formula, case, theory, intrinsic atomic orbital charge on the central Si [e], intrinsic atomic orbital charge on the leaving Ge [e]
third transition state (TS3) on the pathway in which HF2⁻ attacks Si(GeH3)(OH)2-GeH3 (a cluster representing SiGe) in water and cleaves its Si–Ge bond, "4 further explicit waters, etchant at 1 mol/L, associative path; at this point: 2 H transfers", ωB97M-V/SMD//B3LYP-D4, 1.58, -0.10
TS3 of aqueous Si-Ge bond cleavage in SiH(GeH3)(OH)-GeH3 (a SiGe cluster model) by OH⁻ with N(CH3)4⁺, "3 further explicit waters, etchant at 1 mol/L, its parts already together, associative path; at this point: H transfer", ωB97M-V/SMD//B3LYP-D4, 1.24, -0.09
the second intermediate in the aqueous cleavage of the Si-Ge bond of Si(OH)2F-GeH3 (a cluster model of SiGe) by F⁻, "3 further explicit waters, etchant at 1 mol/L, associative path; at this point: with the bond broken and a new group on the center", ωB97M-V/SMD//B3LYP-D4, 2.05, -0.34